DFT results

[PBEsol ΔSCF on r2SCAN geometries] amorphous Al2O3 between TiN(001) electrodes with 5.2 more O per nm², N atom (bonded to 6 Ti at 2.10 to 2.12 Å; 4.3 Å into the electrode from the electrode's outer plane) in a stack (remark: atoms' shifts narrowly missed their lab check; one small model of the interface; the stack has a lower, rebuilt form): N 1s BE (vs. EF, calibrated to one measured line) = 397.50 eV, shift in N 1s binding energy from its average over the electrode's interior nitrogen atoms = 0.00 eV, initial-state ΔBE(N 1s) vs. mean line in the electrode interior = 0.00 eV, final-state contribution to the N 1s core-level shift relative to the mean line inside the electrode = 0.00 eV
[PBEsol ΔSCF on r2SCAN+rVV10 geometries] β-Si3N4(0001) surface with 6.0 NH2 and 6.0 NH groups per nm², surface N atom (bonded to 2 H and Si, and to F of the adsorbate; donating an H bond to F; level with the adsorbate-free surface's top heavy atom) beside reacted ClF3 (split into ClF2 (with no bond to the surface) and F (on N)), θ = 0.67 nm⁻² (remark: its lab check passed, but had no case like this; other products may be lower; less sure, as electrons probably drifted into a level that the hole pulls down): N 1s core-electron binding energy (CEBE) from the adsorbate-free substrate's vacuum level on a scale anchored to one measured line = 405.88 eV, XPS chemical shift of N 1s from the substrate component = 5.33 eV
[r2SCAN ΔSCF on r2SCAN+rVV10 geometries] pristine cobalt (0001) substrate, N atom (in C6H18N3Si; bonded to 2 C and Si, and to Co of the surface; one of 2 alike) of reacted SiH(NMe2)3 (split into C6H18N3Si (on Co) and H (on Co)), θ = 1.19 nm⁻² (remark: its lab check passed, but had no case like this; other products may be lower): N 1s BE (vs. EF, one-point calibration to experiment) = 398.73 eV
[r2SCAN ΔSCF on r2SCAN+rVV10 geometries] CoSi2(111) (bare, Si-Co-Si termination), N atom (bonded to H and 2 C) of intact adsorbed pyrrole, θ = 0.91 nm⁻² (remark: its lab check passed, but had no case like this): N 1s BE (vs. EF, one-point calibration to experiment) = 399.89 eV